Computed values

## α-cristobalite SiO2(101) with 2.4 OSiMe3 and 2.4 OH per nm², C atom (in C7H6O; bonded to 3 C) of reacted benzaldehyde (turned into C8H9O (with CH3 from the slab, on Si)), coverage 0.61 per nm²
HSE06 ΔSCF on r²SCAN+rVV10 geometries results
remark: its lab check passed, but had no case like this; one of several forms of this termination; other products may be lower
C 1s binding energy (referenced to the vacuum level of the adsorbate-free surface, calibrated to one measured line): 289.30 eV